First-principles data

trigonal Sr3MgTa2O9 (space group P-3c1, #165)
functional: r2SCAN meta-GGA
density: 6.86 g/cm³
energy above competing phases: -54 meV/atom
cohesive energy: 6.56 eV/atom

tetragonal Li8Pd5H7 (space group I4mm, #107), spin polarisation off
functional: r2SCAN meta-GGA
density: 4.89 g/cm³
cohesive energy: 2.91 eV/atom
states at Fermi level: 0.10 per eV per atom

CdI2-type MgBr2 (space group P-3m1)
functional: r2SCAN+rVV10
density: 3.85 g/cm³
energy above competing phases: -929 meV/atom
expt.: density = 3.722 g/cm³ (observed density)

LuCuGa3 (space group I4mm)
functional: BEEF-vdW
density: 8.25 g/cm³
states at Fermi level: 0.18 per eV per atom

half-Heusler ZrPdBi
functional: r2SCAN+rVV10
density: 9.92 g/cm³
cohesive energy: 4.81 eV/atom
states at Fermi level: 0.692 per eV per atom

hexagonal La (space group P6/mmm, #191)
functional: DFT (PBE)
density: 6.23 g/cm³
energy above competing phases: 31 meV/atom
cohesive energy: 4.20 eV/atom
states at Fermi level: 1.53 per eV per atom
expt.: La (P63/mmc): density = 6.15 g/cm³ (at STP), cohesive energy = 427 kJ/mol (enthalpy of atomization)

orthorhombic LaIrAl (space group Pnma, #62)
functional: r2SCAN meta-GGA
density: 9.44 g/cm³
energy above competing phases: -39 meV/atom
cohesive energy: 5.77 eV/atom
states at Fermi level: 0.62 per eV per atom

triclinic BaPbGaF7 (space group P-1, #2)
functional: r2SCAN meta-GGA
density: 5.92 g/cm³
energy above competing phases: -5 meV/atom
cohesive energy: 4.63 eV/atom

rhombohedral SrCd2Br6 (space group R-3, #148)
functional: rev-vdW-DF2
density: 4.65 g/cm³
energy above competing phases: 31 meV/atom

rhombohedral Si2O(PO4)2 (space group R-3m, #166)
functional: r2SCAN meta-GGA
density: 2.43 g/cm³
energy above competing phases: 129 meV/atom
cohesive energy: 5.71 eV/atom

tetragonal Nd2O2Te (space group I4/mmm, #139)
functional: r2SCAN+rVV10
density: 7.07 g/cm³

orthorhombic CaThPt3 (space group Cmmm, #65)
functional: r2SCAN+rVV10
density: 13.34 g/cm³
energy above competing phases: 22 meV/atom
cohesive energy: 6.53 eV/atom
states at Fermi level: 0.31 per eV per atom

monoclinic RbGeCl3 (space group P2_1/m, #11)
functional: r2SCAN+rVV10
density: 2.97 g/cm³
energy above competing phases: -28 meV/atom
cohesive energy: 3.33 eV/atom

tetragonal Nb5Si3 (space group I4/mcm, #140)
functional: r2SCAN meta-GGA
density: 7.07 g/cm³
energy above competing phases: -61 meV/atom
cohesive energy: 6.51 eV/atom
states at Fermi level: 0.37 per eV per atom
expt.: density = 7.13 g/cm³ (α, X-ray)

tetragonal Lu2Cu2In (space group P4/mbm, #127)
functional: r2SCAN meta-GGA
density: 10.00 g/cm³
energy above competing phases: -40 meV/atom
cohesive energy: 4.20 eV/atom
states at Fermi level: 0.68 per eV per atom

tetragonal URuSb2 (space group P4/nmm, #129)
functional: r2SCAN meta-GGA
density: 10.56 g/cm³
energy above competing phases: -16 meV/atom
cohesive energy: 4.73 eV/atom
states at Fermi level: 0.68 per eV per atom

tetragonal Ba3GeO5 (space group P4/ncc, #130)
functional: r2SCAN meta-GGA
density: 5.97 g/cm³
energy above competing phases: -12 meV/atom
cohesive energy: 5.43 eV/atom
expt.: Ba3GeO5 (tetragonal): density = 5.79 g/cm³

BaMgHg2S4 (space group I222)
functional: r2SCAN+rVV10
density: 5.55 g/cm³
cohesive energy: 3.38 eV/atom

LaRu2SiN (space group Cmcm)
functional: DFT (PBEsol)
density: 8.30 g/cm³
states at Fermi level: 0.45 per eV per atom

orthorhombic Y2Ru2Al (space group Cmce, #64)
functional: r2SCAN meta-GGA
density: 6.76 g/cm³
energy above competing phases: 18 meV/atom
cohesive energy: 5.37 eV/atom
states at Fermi level: 0.64 per eV per atom

orthorhombic Mo2BC (space group Cmcm, #63)
functional: r2SCAN meta-GGA
density: 8.63 g/cm³
energy above competing phases: 63 meV/atom
cohesive energy: 6.55 eV/atom
states at Fermi level: 0.36 per eV per atom
expt.: density = 8.74 g/cm³ (from unit cell)

trigonal Cs2CaMgCl6 (space group P-3m1, #164)
functional: r2SCAN+rVV10
density: 3.04 g/cm³
energy above competing phases: 36 meV/atom
cohesive energy: 3.83 eV/atom

monoclinic NiScF7 (space group P2_1, #4)
functional: r2SCAN+U
density: 3.80 g/cm³
energy above competing phases: 24 meV/atom

Ir2Si (space group Pnma)
functional: r2SCAN meta-GGA
density: 16.98 g/cm³
energy above competing phases: 75 meV/atom
cohesive energy: 6.80 eV/atom
states at Fermi level: 0.45 per eV per atom
expt.: density = 17.066 g/cm³ (X-ray)